Crystal; Case; Functional; Remark; C 1s core-level shift with respect to C bound to 3 H and Al in gaseous TMA [eV]; Initial-state C 1s binding-energy shift vs. C bound to 3 H and Al in gas-phase trimethylaluminum [eV]; Final-state (screening) part of the C 1s shift (relative to C bonded to 3 H and Al in gaseous AlMe3) [eV]
α-cristobalite SiO2(101) surface with 4.9 single silanol groups per nm²; "C atom (in CH3Al; bonded to 3 H and Al) of the adsorbed product of the step O-AlMe2* + H → O-AlMe* + CH4 (earlier: AlMe3 monomer binds at O-H and loses Me as CH4), adsorbate coverage of 0.61 per nm²"; r2SCAN ΔSCF on r2SCAN+rVV10 geometries; "not checked against measurements; the product may have lower forms"; -0.37; 0.46; -0.83